{"compound": "(H3O)Nd(SO4)2", "space_group": "P21/c", "method": "r2SCAN+rVV10", "1D u_rms(Nd) at 298 K [Å]": 0.082, "1D u_rms(H) at 298 K [Å]": 0.208, "1D u_rms(S) at 298 K [Å]": 0.085, "1D u_rms(O) at 298 K [Å]": 0.115}